- Al2Ru [Fm-3m]: DFT-PBEsol D(E) averaged from about 0.2 eV below to about 0.2 eV above E_F 0.412 states/eV per atom, ⟨v_F⟩ 7.606 10⁵ m/s
- potassium hexafluorostannate(IV) (K₂SnF₆) [P3̄]: DFT-PBE (remark: doubtful) harmonic mean of the directional hole effective masses 6.490 m_e
- InBN₂ [P4̄m2]: DFT-PBEsol C13 155.2 GPa, C33 428.7 GPa, C44 119.7 GPa, Voigt-Reuss-Hill Poisson ratio ν_VRH 0.279, polycrystalline longitudinal sound velocity 7.603 km s⁻¹, shear sound speed (polycrystalline) 4.212 km s⁻¹
- Ti₂SnO₆ [C222], at the lattice parameters of SnGe₂O₆: DFT-PBE calculated minimum direct band gap 3.703 eV